Computed values

Q: What does LAK with a full core hole on r2SCAN geometries give for an O atom (neighbours Ga at 1.87 Å (which has 4 O), Ga at 1.94 Å (3 O), In at 2.21 Å (6 O); 3.27 Å from the defect) at an O vacancy (charge 0; the missing O was bonded to 2 In and 2 Ga; nearest metals Ga at 1.5 Å, Ga at 1.7 Å, In at 2.5 Å, In at 2.7 Å and In at 3.6 Å) in In-Ga-O in the amorphous phase (In:Ga at. ratio 3:1) (broadening = 1 eV, energy calibrated to expt. ZnO peak) (remark: not checked against measurements; a learned potential made the glass)?
A: The O K-edge σ_abs at peak 1 of 3 is 1.15 Mb, the O K-edge XAS peak cross-section (peak 2 of 3) is 0.60 Mb and the maximum cross-section of the 3rd of 3 peaks in the O K-edge absorption spectrum is 0.41 Mb.

Q: What does r2SCAN on r2SCAN+rVV10 geometries give for γ-InSe (R3m) doped with Sn on 2% of the In sites (3.4×10²⁰ cm⁻³) (bulk layered crystal, periodic array of neutral dopants, site beside 3 Se and 1 In (in its layer's upper half, along z), at the undoped r2SCAN+rVV10 lattice, site symmetry m, no spin-orbit coupling) (remark: not checked against measurements; another form is close in energy, and other methods may prefer it; its carriers are neither clearly free nor bound)?
A: The doped-to-undoped conduction band velocity ratio at the filling level for one electron per dopant, corrected for supercell band folding is 0.95, the spectral weight of the unfolded conduction band at the level corresponding to one electron per dopant is 90 %, the projection of the conduction band onto Sn atoms at the Fermi energy for one electron per dopant atom is 2.7 % and the CB weight on replaced host atom (undoped, at E_F for n = N_dopant) is 0.8 %.

Task: estimate the optB86b-vdW on r2SCAN geometries result for a Cu atom occupying a Si lattice site in Mo3Si (Pm-3n) (remark: not checked against measurements).
Answer: Cu impurity formation energy, referenced to bulk Cu and bulk Si 1.40 eV

Q: What does r2SCAN+rVV10 give for the band of the bend of CH bonded to two C and Ir (mixed with the skeletal bend at CH bonded to two C and Ir; rock of CH2 bonded to two C; the 5th highest in wavenumber of 5 such; one mode per cell) at the reacting site after the step O-H* + Ir(MeCp)(chd) → O-Ir(chd)* + MeCpH (chd = 1,3-cyclohexadiene) on hydroxylated (101) face of α-cristobalite SiO2 with 4.9 OH nm⁻² present as single silanols (lateral cell size 1.6 nm²) (remark: not checked against measurements; the product may have lower forms)?
A: The out-of-plane IR intensity per cell is 0.7 km/mol.

Q: What does rev-vdW-DF2 give for the surface reaction SiH3F_ads → SiH3_ads + F_ads on Ti5Si3(0001), Si/Ti termination (remark: this method missed its lab check; the program warned about an electronic state; it probably has a faster way to split)?
A: The barrier height from the adsorbed reactant to the transition state is 0.33 eV and the transition-state energy referenced to the vapor-phase reactant is -2.21 eV.

Task: estimate the HSE06 result for a C interstitial defect in Zn4SeS3 (P-43m) (atomically ordered alloy) (remark: a lower state may be missing; this method missed its lab check).
Answer: lowest thermodynamically stable charge state -1 e

Task: estimate the r2SCAN ΔSCF on HSE06 geometries result for an O atom (bonded to 4 Hf at 2.06 to 2.50 Å; 2.6 Å from the defect's centre; 4.3 Å into the amorphous HfO2 from the interface) at an O vacancy (charge 0; 5.1 Å into the amorphous HfO2 from the interface) in a stack of amorphous HfO2 film on amorphous Al2O3 (remark: atoms' shifts narrowly missed their lab check; one small model of the interface).
Answer: change in the same atom's O 1s binding energy on introducing the defect 0.00 eV

Task: estimate the HSE06 result for a pair made of a Cl atom occupying an O lattice site and a Ta atom occupying a Zr lattice site in monoclinic ZrO2 (ground-state structure at each charge state q) (remark: the supercell may bias an open shell's anisotropy; not checked against measurements).
Answer: defect level E(+1/0) − E_v, hydrostatic strain with ΔV/V₀ = -1.5% 4.607 eV, defect level E(+1/0) − E_v, hydrostatic strain with ΔV/V₀ = +1.5% 4.563 eV, (+1/0) charge transition level above the VBM at -2% biaxial strain in the (001) plane 4.663 eV, (+1/0) charge transition level above the VBM at +2% biaxial strain in the (001) plane 4.527 eV, defect level E(+1/0) − E_v, uniaxially stressed along [100] to -1% strain 4.616 eV and defect level E(+1/0) − E_v, uniaxially stressed along [100] to +1% strain 4.534 eV

Task: estimate the r2SCAN result for an Ir atom occupying a Mo lattice site in MoN (Pnma) (remark: not checked against measurements; the perfect host can distort, which makes this less sure).
Answer: Ir impurity formation energy, referenced to bulk Ir and bulk Mo 3.36 eV

Task: estimate the HSE06 on r2SCAN geometries result for a Ga atom (bonded to 4 O; 2.62 Å from the defect) at interstitial H (charge +1; as a hydroxyl; nearest metals Ga at 2.4 Å, Ga at 2.6 Å, Zn at 2.6 Å, Ga at 2.6 Å and Zn at 3.2 Å) in Ga-Zn-O in the amorphous phase (Ga:Zn at. ratio 2:1) (remark: such values missed their lab check; a learned potential made the glass).
Answer: ⁷¹Ga QCC (C_Q) 26.3 MHz

Task: estimate the r2SCAN+rVV10 on rescaled rev-vdW-DF2 geometries result for outward diffusion of F at the Si-terminated hexagonal MoSi2(10-11) surface (the most weakly bound atom of an adsorbed layer of 9.8 F atoms/nm² (7 per cell), with the others left on the surface, from its most stable site 2.15 to 4.3 Å deep to that up to 2.15 Å deep) (remark: not checked against measurements; metastable, as a structure with a displaced host atom lies lower).
Answer: overall activation energy (no ZPE) 0.65 eV

Q: What does HSE06 give for Li on Mg's site next to a vacancy of Mg in MgO (Fm-3m) (charge 0, spin 1/2, about C2v symmetry, nucleus: Mg with 6 O at 2.02 to 2.32 Å, 2.32 Å from the atom with the most spin, mean of 4 alike)?
A: The C_Q(²⁵Mg) is 8.93 MHz, the asymmetry of the EFG tensor is 0.25 and the spin-up minus spin-down electron count in the atom's Voronoi cell is -0.001 electrons.